First-principles data

Task: estimate the r2SCAN+rVV10 result for the reaction O-H* + HfCp(NMe2)3 → O-Hf(C5H5)(NMe2)2* + HNMe2 (HfCp(NMe2)3 = (cyclopentadienyl)tris(dimethylamido)hafnium) at a full inhibitor layer of butyl(dimethylamino)dimethylsilane (bound by SiMe2(nBu)(NMe2) + H* → SiC6H15* + C2H7N; 2.5 per nm²), less one molecule per cell, on amorphous HfO2 film surface with an areal OH density of 6.7/nm² (slab cell with a surface area of 1.19 nm²) (remark: one patch of a glass that a learned potential made).
Answer: length of the reacting H–N bond in the transition-state structure 1.41 angstrom, length of the reacting Hf–O bond in the transition-state structure 2.35 angstrom, length of the reacting O–H bond in the transition-state structure 1.14 angstrom and length of the reacting Hf–N bond in the transition-state structure 2.25 angstrom

Q: What does r2SCAN+rVV10 give for the reaction [C5H6O2]H* + Ti(NMe2)4 → [C5H6O2]Ti(NMe2)3* + HNMe2 (Ti(NMe2)4 = tetrakis(dimethylamido)titanium) at a full inhibitor layer of acetylacetone (enol) (bound by Hacac → C5H7O2* + ½ H2; 2.5 per nm²) on bare Ru(0001) (1.57 nm² cell)?
A: The length of the reacting H–N bond in the transition-state structure is 1.34 angstrom, the length of the reacting Ti–O bond in the transition-state structure is 3.75 angstrom, the length of the reacting O–H bond in the transition-state structure is 1.20 angstrom and the length of the reacting Ti–N bond in the transition-state structure is 2.03 angstrom.